| compound | space group | functional | formation energy [eV per atom] |
|---|---|---|---|
| tetragonal ordered Ta2.5Nb0.5Rh | #115 | PET-OMAD-S (machine-learned potential) | -0.3 |
| monoclinic MgCd2PClI2 | #6 | r2SCAN+SOC | -0.9 |